Computed values

According to HSE06 ΔSCF on r2SCAN+rVV10 geometries, a surface Cu atom (bonded to O, and to Cl of the adsorbate; 0.7 Å below the adsorbate-free surface's top heavy atom) beside reacted SiHCl3 (split into Cl2HSi (on Cu and O) and Cl (on Cu)) on bare (111) face of Cu2O (coverage 0.81 per nm²) (remark: its lab check passed, but had no case like this; another termination may be more stable; the surface is metastable, as it has a lower form; includes a rearrangement of the slab; other products may be lower; less sure for a transition metal in a compound) has a Cu 2p3/2 binding energy shift relative to the substrate peak of 0.34 eV.